DFT results

DD-PBE0 on HSE06 geometries predicts that a Pd dopant on a Zn site (PdZn) in wurtzite ZnO (charge +1, spin 3/2, about C3v symmetry, nucleus: O with 3 Zn at 2.01 to 2.02 Å and 1 Pd at 2.03 Å, 2.03 Å from the atom with the most spin, mean of 3 alike) has a Fermi contact hyperfine coupling a_iso of ¹⁷O of -21.9 MHz, an anisotropic part b of the ¹⁷O hyperfine interaction (A∥ = a_iso + 2b) of -11.5 MHz, an oxygen-17 quadrupole coupling constant (QCC) of -3.66 MHz and a local spin population from Voronoi analysis of 0.301 electrons.
r2SCAN on HSE06 geometries predicts that a pair made of a Zr dopant on a Hf site and a Sn dopant on a Hf site (ZrHf–SnHf) in baddeleyite-type HfO₂ (charge -1, spin 1/2, about C1 symmetry, nucleus: O with 3 Hf at 2.12 to 2.19 Å and 1 Sn at 2.31 Å, 2.31 Å from the atom with the most spin) (remark: this charge is never the stable one; in a test radical the isotropic part was over 25% off the all-electron value) has a Fermi contact hyperfine coupling a_iso of ¹⁷O of -103 MHz and an anisotropic part b of the ¹⁷O hyperfine interaction (A∥ = a_iso + 2b) of -11.6 MHz.
r2SCAN on HSE06 geometries gives Nb on Zr's site next to Sc on Zr's site in monoclinic ZrO2 in P21/c (charge -1, spin 1/2, about C1 symmetry, nucleus: O with 1 Nb at 1.96 Å, 1 Sc at 2.11 Å and 1 Zr at 2.12 Å, 1.96 Å from the atom with the most spin) (remark: in a test radical the isotropic part was over 25% off the all-electron value) a Fermi contact hyperfine coupling a_iso of ¹⁷O of 0.79 MHz and an anisotropic part b of the ¹⁷O hyperfine interaction (A∥ = a_iso + 2b) of -4.23 MHz.
PBEsol on HSE06 geometries predicts that Ti on Mg's site next to a vacancy of O in MgO in Fm-3m (charge 0, spin 1, about C4v symmetry, nucleus: O with 6 Mg at 2.09 to 2.12 Å, 3.59 Å from the atom with the most spin, mean of 4 alike) has a Fermi contact hyperfine coupling a_iso of ¹⁷O of -3.95 MHz, an anisotropic part b of the ¹⁷O hyperfine interaction (A∥ = a_iso + 2b) of -0.82 MHz, an oxygen-17 quadrupole coupling constant (QCC) of -0.03 MHz and a local spin population from Voronoi analysis of 0.010 electrons.
r2SCAN on HSE06 geometries predicts that a pair made of a Sc dopant on a Hf site and an Al dopant on a Zr site (ScHf–AlZr) in HfZrO₄ in Pc, No. 7 (polar orthorhombic phase, Hf and Zr in alternate (001) planes, charge -1, spin 1/2, about C1 symmetry, nucleus: O with 2 Zr at 2.01 to 2.26 Å and 1 Hf at 2.13 Å, 2.63 Å from the atom with the most spin) (remark: this charge is never the stable one; in a test radical the isotropic part was over 25% off the all-electron value) has a Fermi contact hyperfine coupling a_iso of ¹⁷O of -15.5 MHz and an anisotropic part b of the ¹⁷O hyperfine interaction (A∥ = a_iso + 2b) of -12.8 MHz.
r2SCAN on HSE06 geometries predicts that a pair made of a Mg dopant on an Al site and a Hf dopant on an Al site (MgAl–HfAl) in α-Al₂O₃ in R-3c, No. 167 (charge -1, spin 1/2, about C3 symmetry, nucleus: O with 3 Al at 1.83 to 1.96 Å and 1 Hf at 2.05 Å, 2.05 Å from the atom with the most spin, mean of 3 alike) (remark: in a test radical the isotropic part was over 25% off the all-electron value) has a Fermi contact hyperfine coupling a_iso of ¹⁷O of -2.62 MHz and an anisotropic part b of the ¹⁷O hyperfine interaction (A∥ = a_iso + 2b) of -3.23 MHz.
r2SCAN on HSE06 geometries predicts that Tc on Si's site in α-quartz SiO2 in P3221 (charge 0, spin 1/2, about C2 symmetry, nucleus: O with 2 Si at 1.61 Å, 3.95 Å from the atom with the most spin, mean of 2 alike) (remark: the ground state is unsure; in a test radical the isotropic part was over 25% off the all-electron value) has a Fermi contact hyperfine coupling a_iso of ¹⁷O of -0.66 MHz and an anisotropic part b of the ¹⁷O hyperfine interaction (A∥ = a_iso + 2b) of -0.41 MHz.
HSE06 predicts that a K dopant on a Ga site (KGa) in β-Ga₂O₃ in C2/m, No. 12 (charge +1, spin 3/2, on the Ga site with 4 O at a mean 1.84 Å, about C1 symmetry, nucleus: O with 2 Ga at 1.98 to 1.99 Å and 1 K at 2.22 Å, with the most spin) (remark: a lower, rearranged state exists) has a Fermi contact hyperfine coupling a_iso of ¹⁷O of -16.7 MHz, an anisotropic part b of the ¹⁷O hyperfine interaction (A∥ = a_iso + 2b) of -43.8 MHz, an oxygen-17 quadrupole coupling constant (QCC) of -13.5 MHz, a quadrupolar asymmetry parameter ηQ of 0.30, a local spin population from Voronoi analysis of 0.854 electrons and a net s-electron spin within the atom's projector augmented-wave sphere of 0.012 electrons.
DD-PBE0 on HSE06 geometries gives an As dopant on a Ge site (AsGe) in rutile GeO₂ (charge 0, spin 1/2, about D2h symmetry, nucleus: O with 2 Ge at 1.87 Å and 1 As at 1.95 Å, 1.95 Å from the atom with the most spin, mean of 2 alike) (remark: this charge is never the stable one) a Fermi contact hyperfine coupling a_iso of ¹⁷O of -116 MHz, an anisotropic part b of the ¹⁷O hyperfine interaction (A∥ = a_iso + 2b) of -11.1 MHz, an oxygen-17 quadrupole coupling constant (QCC) of 8.17 MHz and a local spin population from Voronoi analysis of 0.072 electrons.